r²SCAN with spin–orbit coupling run on Cu2YGe2 (I4/mmm, tetragonal), r²SCAN geometry finished: product ρλ of resistivity and mean free path (constant mean free path, along a) = 18.5 ×10⁻¹⁶ Ω m², product ρλ of resistivity and mean free path (constant mean free path, along c) = 16.9 ×10⁻¹⁶ Ω m², product ρλ of resistivity and mean free path (constant mean free path, from the conductivity's mean over directions) = 17.9 ×10⁻¹⁶ Ω m²
r²SCAN with spin–orbit coupling run on L12 AuCu3, r²SCAN geometry finished: product ρλ of resistivity and mean free path (constant mean free path) = 9.75 ×10⁻¹⁶ Ω m²
TASK run on ScPd (Pm-3m) (remark: not checked against measurements) finished: product ρλ of resistivity and mean free path (constant mean free path) = 7.86 ×10⁻¹⁶ Ω m²
r2SCAN run on AlZr5Sb3 (P6_3/mcm, hexagonal), r²SCAN geometry finished: product ρλ of resistivity and mean free path (constant mean free path, along a) = 32.1 ×10⁻¹⁶ Ω m², product ρλ of resistivity and mean free path (constant mean free path, along c) = 27.9 ×10⁻¹⁶ Ω m², product ρλ of resistivity and mean free path (constant mean free path, from the conductivity's mean over directions) = 30.6 ×10⁻¹⁶ Ω m²
LAK run on Zn2Lu (Imma, orthorhombic), r2SCAN-relaxed structure, a < b < c finished: product ρλ of resistivity and mean free path (constant mean free path, along a) = 12.0 ×10⁻¹⁶ Ω m², product ρλ of resistivity and mean free path (constant mean free path, along b) = 13.6 ×10⁻¹⁶ Ω m², product ρλ of resistivity and mean free path (constant mean free path, along c) = 17.9 ×10⁻¹⁶ Ω m², product ρλ of resistivity and mean free path (constant mean free path, from the conductivity's mean over directions) = 14.1 ×10⁻¹⁶ Ω m²
r²SCAN with spin–orbit coupling run on PdHfGe (P2_1/m, monoclinic), after r2SCAN structural relaxation, unit cell with b < a < c finished: product ρλ of resistivity and mean free path (constant mean free path, from the conductivity's mean over directions) = 53.2 ×10⁻¹⁶ Ω m²
r2SCAN run on Ta2N (P-3m1), r2SCAN structure finished: product ρλ of resistivity and mean free path (constant mean free path, along a) = 11.5 ×10⁻¹⁶ Ω m², product ρλ of resistivity and mean free path (constant mean free path, along c) = 7.37 ×10⁻¹⁶ Ω m², product ρλ of resistivity and mean free path (constant mean free path, from the conductivity's mean over directions) = 9.68 ×10⁻¹⁶ Ω m²
PBEsol run on rock-salt TiC (Fm-3m, cubic) (remark: not checked against measurements) finished: product ρλ of resistivity and mean free path (constant mean free path) = 23.4 ×10⁻¹⁶ Ω m²
PBEsol run on ScSn2 (I41/amd), r2SCAN structure finished: product ρλ of resistivity and mean free path (constant mean free path, along a) = 13.3 ×10⁻¹⁶ Ω m², product ρλ of resistivity and mean free path (constant mean free path, along c) = 33.5 ×10⁻¹⁶ Ω m², product ρλ of resistivity and mean free path (constant mean free path, from the conductivity's mean over directions) = 16.6 ×10⁻¹⁶ Ω m²
r²SCAN with spin–orbit coupling run on Li2AuIn (F-43m), r2SCAN structure finished: product ρλ of resistivity and mean free path (constant mean free path) = 10.0 ×10⁻¹⁶ Ω m²
PBEsol run on Os2LuSi2 (I4/mmm, tetragonal), r²SCAN geometry finished: product ρλ of resistivity and mean free path (constant mean free path, along a) = 13.1 ×10⁻¹⁶ Ω m², product ρλ of resistivity and mean free path (constant mean free path, along c) = 9.47 ×10⁻¹⁶ Ω m², product ρλ of resistivity and mean free path (constant mean free path, from the conductivity's mean over directions) = 11.6 ×10⁻¹⁶ Ω m²
r²SCAN with spin–orbit coupling run on CuMg4Y (Cmmm, orthorhombic), crystal structure from r2SCAN, cell edges c, a, b in order of increasing length finished: product ρλ of resistivity and mean free path (constant mean free path, along a) = 25.5 ×10⁻¹⁶ Ω m², product ρλ of resistivity and mean free path (constant mean free path, along b) = 31.6 ×10⁻¹⁶ Ω m², product ρλ of resistivity and mean free path (constant mean free path, along c) = 12.9 ×10⁻¹⁶ Ω m², product ρλ of resistivity and mean free path (constant mean free path, from the conductivity's mean over directions) = 20.3 ×10⁻¹⁶ Ω m²
PBEsol run on HgMg2 (Pnma, orthorhombic), after r2SCAN structural relaxation, unit cell with b < a < c finished: product ρλ of resistivity and mean free path (constant mean free path, along a) = 12.1 ×10⁻¹⁶ Ω m², product ρλ of resistivity and mean free path (constant mean free path, along b) = 12.1 ×10⁻¹⁶ Ω m², product ρλ of resistivity and mean free path (constant mean free path, along c) = 12.0 ×10⁻¹⁶ Ω m², product ρλ of resistivity and mean free path (constant mean free path, from the conductivity's mean over directions) = 12.1 ×10⁻¹⁶ Ω m²
PBEsol run on NiCaN (P4_2/mmc, tetragonal) (remark: not checked against measurements) finished: product ρλ of resistivity and mean free path (constant mean free path, along a) = 9.47 ×10⁻¹⁶ Ω m², product ρλ of resistivity and mean free path (constant mean free path, along c) = 254 ×10⁻¹⁶ Ω m², product ρλ of resistivity and mean free path (constant mean free path, averaged over directions) = 14.0 ×10⁻¹⁶ Ω m²
r2SCAN run on CsCl-type ZnRh, r²SCAN geometry finished: product ρλ of resistivity and mean free path (constant mean free path) = 7.35 ×10⁻¹⁶ Ω m²
LAK run on GaYI (P-3m1, trigonal), r²SCAN geometry (remark: without dispersion, so weakly bound layers or chains may lie too far apart) finished: product ρλ of resistivity and mean free path (constant mean free path, along a) = 82.3 ×10⁻¹⁶ Ω m², product ρλ of resistivity and mean free path (constant mean free path, along c) = 266 ×10⁻¹⁶ Ω m², product ρλ of resistivity and mean free path (constant mean free path, from the conductivity's mean over directions) = 107 ×10⁻¹⁶ Ω m²